Calculated properties

With DFT (r2SCAN), we obtain for rhombohedral NaO<sub>2</sub>Tl (#166) a net moment of 0.0 μB per atom.
Calculations on triclinic Bi<sub>2</sub>O<sub>8</sub>ReSc (#2) with DFT (r2SCAN) yield a net moment of 0.0 μB per atom.